Calculated properties

[HSE06 on r²SCAN geometries] InGaZnO4 with an amorphous structure, O atom (bonded to 3 Ga and 1 Zn; 3.86 Å from the defect) at interstitial H (charge -1; as a hydroxyl; nearest metals Ga at 2.3 Å, In at 2.4 Å, Ga at 2.4 Å, Ga at 2.6 Å and In at 3.0 Å) (remark: such values missed their lab check; a learned potential made the glass; metals trap two of the electrons, and in HSE06 such forms are almost never as stable as charge +1; includes a lasting rearrangement of the glass): ¹⁷O quadrupole coupling constant (C_Q) = -3.21 MHz
[r²SCAN+rVV10 with PBEsol's Born charges and ε∞] Ba3Hf2O7 (Ruddlesden-Popper), (001) layer, 0% equibiaxial strain, I4/mmm monodomain, Ruddlesden-Popper aristotype axes a ≤ b, constant-strain conditions at 0 K (remark: not checked against measurements): out-of-plane differential permittivity averaged over fields from −1 to +1 MV/cm = 20.7, induced OOP polarization at a bias field of 1 MV/cm = 1.75 μC cm⁻², out-of-plane energy storage density at 1 MV/cm = 0.87 J/cm³